Simulation summary

[rigid-ion Morse (force field)] Li2CoTiO4 (space group C2/m), (010) surface, 7.4 Å film: specific surface energy = 1.7 J/m^2
[HSE06] La2TiBiO6 (space group R3), neutral H interstitial, 30-atom cell (remark: doubtful): calculated widest gap in the density of states around EF = 1.612 eV
[PW91] Ag2CuAl2 (space group Immm), (001) slab, 13.6 Å film (remark: doubtful: it includes the strain energy of another functional's geometry): specific surface energy = 1.2 J/m^2
[r2SCAN+rVV10] W2S3Te (space group Pmc21), sheet, 2 layers (remark: doubtful): CBM depth below vacuum = 3.3 eV
[PBE] YScN2 (space group P4/mmm), (110) slab, 21.3 Å film: ionization potential (IP) = 3.2 eV
[PBEsol] ordered W0.5Mo0.5 (space group Cmmm), (100) slab, 9.4 Å film (remark: doubtful): average DOS within approximately ±0.2 eV of the Fermi level = 1.005 states/eV per atom
[MACE-MPA-0 (machine-learned potential)] ordered AlP0.5Sb0.5 (space group P3m1): V/N = 25 Å³ per atom
[r2SCAN] TiCoSi (space group P-62m), (10-10) slab, 20.9 Å film (remark: doubtful: it includes the strain energy of another functional's geometry): specific surface energy = 3.0 J/m^2
[PBEsol] NdLaTe6, neutral Te vacancy (next to 2 Nd and 4 Te) in a sheet, 32-atom cell, from the pure elements (remark: doubtful): E_f = 0.7 eV
[PBEsol] RbZrFeAs2 (space group I-4m2), (100) surface, 8.4 Å film: net magnetic moment μ = 0.5 μB/atom
[optB88-vdW] rhombohedral WS2, sheet, 3 layers: average electron effective mass = 0.33 mₑ
[PBE] rock salt TiN, O atom occupying a N lattice site, 12.5% O: average DOS within approximately ±0.4 eV of the Fermi level = 0.393 states/eV per atom
[PBE0@PBE] calcite LuBO3: calculated widest gap in the density of states around EF = 7.884 eV, calculated E_LUMO − E_HOMO = 7.884 eV
[SevenNet-0 (machine-learned potential)] beta-Ge3N4 (space group P63/m), S substituting for N (site 2 of 2), 1 in 16: substitution energy E_sub = 1.5 eV
[PBE] VCoAg (space group Imm2) (remark: doubtful): lattice parameter a = 2.967 angstrom, unit-cell parameter b = 3.117 angstrom, c lattice constant = 9.049 angstrom, ρ = 8.641 g/cc, mean nearest-neighbour distance = 2.504 angstrom, shortest interatomic distance d_min = 2.381 angstrom
[PBE] Al3P2As (space group Imm2), (010) slab, 5.9 Å film: ionization potential (IP) = 5.3 eV